Calculated properties

| Compound | Symmetry | Functional | Bulk modulus B [GPa] |
|---|---|---|---|
| clathrate-I Ba4Au3Ge20 | - | DFT (r2SCAN) | 66 |
| Ba2CaAg3Sb4 | P-4m2 | r2SCAN+rVV10 | 51 |
| Y3RhPd2 | P4/mmm, #123 | DFT (r2SCAN) | 102 |
| Pu2Pd2In | P4/mbm | DFT (r2SCAN) | 84 |
| Ca4YTe5 | I4/mmm, #139 | r2SCAN+rVV10 | 47 |
| La2Rh2In | P4/mbm | DFT (r2SCAN) | 86 |
| LiZn(SO4)F | Pnma | DFT (r2SCAN) | 84 |
| HfTiFe2 | Fm-3m, #225 | DFT (r2SCAN) | 192 |
| MgPt6Al | P4/mmm, #123 | DFT (r2SCAN) | 226 |
| Mg4P6ON12 | I-43m | DFT (r2SCAN) | 155 |
| LaHfTaO6 | P-31c, #163 | DFT (r2SCAN) | 144 |
| La5Y11O24 | P1 | DFT (r2SCAN) | 136 |
| Y3Rh2IrIn3 | P-62m, #189 | DFT (r2SCAN) | 110 |
| Ag2MgP2S6 | C2/c, #15 | DFT (r2SCAN) | 31 |
| SrW2O6 | C2/m, #12 | r2SCAN+U | 98 |
| AgAl3 | R-3m, #166 | DFT (r2SCAN) | 97 |
| Bi2TeSe2 | R3m, #160 | r2SCAN+rVV10 | 32 |
| Ba2HfIrO6 | Fm-3m, #225 | DFT (r2SCAN) | 183 |
| Sr2AuZn3 | Fmmm, #69 | DFT (r2SCAN) | 44 |
| K3BiP2S8 | P212121, #19 | r2SCAN+rVV10 | 20 |
| Na3GaS3 | P21/c, #14 | DFT (r2SCAN) | 28 |
| Ca3RhAl3Si2 | P-62m | DFT (r2SCAN) | 76 |
| NaEr(PO4)F | C2/m, #12 | DFT (r2SCAN) | 122 |
| AgPd(CO3)2 | P-1, #2 | DFT (r2SCAN) | 84 |
| Y6PdSb2 | P-62m, #189 | r2SCAN+rVV10 | 67 |
| Fe4P3 | C2/m, #12 | DFT (r2SCAN) | 168 |
| La9Ru4In5 | I4/mmm, #139 | DFT (r2SCAN) | 54 |
| CuPd4Se8 | F-43m, #216 | DFT (r2SCAN) | 60 |
| TiNiAl5 | P4/mmm, #123 | DFT (r2SCAN) | 120 |
| Sr6YSc(BO3)6 | R-3, #148 | DFT (r2SCAN) | 78 |
| Tl2O | R-3m, #166 | r2SCAN+rVV10 | 29 |
| ZrSnSb | P4/nmm, #129 | DFT (r2SCAN) | 93 |